DFT results

Crystal; Space group; System; Functional; Workfunction [eV]
orthorhombic SnAg₂Te₃; Imm2; (100) slab, film thickness 6.8 Å; DFT-PBEsol; 4.97
orthorhombic OsB₂; Pmmn; (100) slab, film thickness 5.8 Å; DFT-PBE; 5.09
Ba2GeSi; -; (010) film, about 8 Å thick (on the ordered crystal's own axes); DFT-r2SCAN; 3.20
VNbC2; P-6m2; (11-20) surface, 6.1 Å film; DFT-PBEsol; 3.85
orthorhombic NbTaP₂; Imm2; (100) slab, film thickness 5.0 Å; DFT-PBE; 4.54
tetragonal AgTi; P4/nmm; (100) slab, film thickness 5.7 Å; DFT (LDA); 3.98
MoP; P-6m2; (11-20) surface, 9.6 Å film; DFT-PBEsol; 4.61
orthorhombic NiPt₅Si₃; Amm2; (010) slab, film thickness 16.9 Å; DFT-PBE; 5.19
Ru2Rh; C2/c; (001) surface, 10.6 Å film; DFT-PBE; 5.23
LuMg; -; (112̄0)-cut slab, ~10 Å thick, outermost Lu replaced by Y; DFT-PBEsol; 3.17
tetragonal Ru₂TiTa; P4/mmm; (110) slab, film thickness 8.7 Å; DFT-PBE; 4.54
hexagonal Hf₃Sb₂S₃; P6̄2m; (101̄0) slab, film thickness 6.2 Å; vdW-DF-cx; 3.38